{"compound": "alpha-Al2O3", "space_group": "R-3c, #167", "system": "Ga substituting for Al complexed with N substituting for O, minimum-energy configuration at every charge state", "method": "DD-r2SCAN", "remark": "the supercell may bias an open shell's anisotropy; not checked against measurements", "formation energy sensitivity to equibiaxial tensile strain in the (001) plane for the defect with charge 0, ∂E_form/∂ε [meV/%]": -148, "strain derivative of the defect formation energy for uniaxial stress along [100] (tensile strain positive), charge state 0, minimum over defect orientations [meV/%]": -79, "highest slope of formation energy vs. tensile strain among defect orientations, uniaxial stress along [100], charge 0 [meV/%]": -34}
{"compound": "sinoite (Si2N2O)", "system": "C substituting for N complexed with C substituting for N, minimum-energy configuration at every charge state", "method": "DD-r2SCAN", "remark": "the supercell may bias an open shell's anisotropy; not checked against measurements", "change in formation energy per unit tensile biaxial strain in the (001) plane for charge state -1 with the Fermi level at the valence band maximum [meV/%]": -141, "strain sensitivity of the charged-state formation energy at the VBM, q = -1, uniaxial tensile stress along [100], signed per unit tensile strain [meV/%]": -55}
{"compound": "bixbyite In2O3", "system": "Al substituting for In complexed with Mo substituting for In, minimum-energy configuration at every charge state", "method": "DD-r2SCAN", "remark": "the supercell may bias an open shell's anisotropy; not checked against measurements", "minimum dE_f/dε over defect orientations for biaxial tensile strain in the (001) plane, q = +2, EF at the VBM [meV/%]": 87, "biaxial strain coefficient of the defect formation energy ((001) plane, tensile positive), highest value over all orientations, charge state +2, Fermi energy at the valence-band edge [meV/%]": 166, "lowest slope of formation energy vs. tensile strain among defect orientations, uniaxial stress along [110], charge +2, Fermi level at the valence band maximum [meV/%]": 17, "max ∂E_form/∂ε for [110] uniaxial stress, tension positive, maximum taken over orientations, charge state q = +2, εF = VBM [meV/%]": 90}
{"compound": "HfO2", "space_group": "Pca21, #29", "system": "La substituting for Hf complexed with a vacancy on the O sublattice, minimum-energy configuration at every charge state", "method": "DD-r2SCAN", "remark": "the supercell may bias an open shell's anisotropy; not checked against measurements", "formation energy sensitivity to equibiaxial tensile strain in the (001) plane for the defect with charge 0, ∂E_form/∂ε [meV/%]": -160, "formation energy change per unit tensile strain under [100] uniaxial stress, defect charge 0 [meV/%]": -55}
{"compound": "MgO", "system": "F substituting for O complexed with Ti substituting for Mg, minimum-energy configuration at every charge state", "method": "r²SCAN", "remark": "the supercell may bias an open shell's anisotropy; not checked against measurements", "change in formation energy per unit tensile biaxial strain in the (001) plane for charge state +1 with the Fermi level at the valence band maximum [meV/%]": -80, "strain sensitivity of the charged-state formation energy at the VBM, q = +1, uniaxial tensile stress along [110], signed per unit tensile strain [meV/%]": -38}
{"compound": "ordered Hf0.5Zr0.5O2", "space_group": "Pc, #7", "system": "La substituting for Zr complexed with Sr substituting for Hf, ordered phase of the alloy, minimum-energy defect configuration at each q", "method": "r²SCAN", "remark": "the supercell may bias an open shell's anisotropy; not checked against measurements", "formation energy sensitivity to equibiaxial tensile strain in the (001) plane for the defect with charge 0, ∂E_form/∂ε [meV/%]": -463, "formation energy change per unit tensile strain under [100] uniaxial stress, defect charge 0 [meV/%]": -63}
{"compound": "monoclinic ZrO2", "space_group": "P21/c, #14", "system": "Nb substituting for Zr complexed with Si substituting for Zr, minimum-energy configuration at every charge state", "method": "DD-r2SCAN", "remark": "the supercell may bias an open shell's anisotropy; not checked against measurements", "formation energy sensitivity to equibiaxial tensile strain in the (001) plane for the defect with charge 0, ∂E_form/∂ε [meV/%]": 169, "formation energy change per unit tensile strain under [100] uniaxial stress, defect charge 0 [meV/%]": -49}
{"compound": "alpha-quartz SiO2", "space_group": "P3221", "system": "B on Si's site next to Mg on Si's site, in its lowest form at each charge", "method": "HSE", "remark": "the supercell may bias an open shell's anisotropy; not checked against measurements", "formation energy sensitivity to equibiaxial tensile strain in the (001) plane for the defect with charge 0, ∂E_form/∂ε [meV/%]": -1, "strain derivative of the defect formation energy for uniaxial stress along [100] (tensile strain positive), charge state 0, minimum over defect orientations [meV/%]": -45, "highest slope of formation energy vs. tensile strain among defect orientations, uniaxial stress along [100], charge 0 [meV/%]": 61}
{"compound": "A-La2O3", "system": "Zr substituting for La complexed with a vacancy on the O sublattice, minimum-energy configuration at every charge state", "method": "HSE", "remark": "the supercell may bias an open shell's anisotropy; not checked against measurements", "change in formation energy per unit tensile biaxial strain in the (001) plane for charge state +2 with the Fermi level at the valence band maximum [meV/%]": 204, "lowest slope of formation energy vs. tensile strain among defect orientations, uniaxial stress along [100], charge +2, Fermi level at the valence band maximum [meV/%]": 34, "max ∂E_form/∂ε for [100] uniaxial stress, tension positive, maximum taken over orientations, charge state q = +2, εF = VBM [meV/%]": 37}